formula & symmetry & theory & volume [Å³/atom] \\
\hline
CsAgCdS2 & I-4m2 & BLYP & 30.1 \\
SbTeSe4 & C2 & r2SCAN+D3(BJ) & 26.9 \\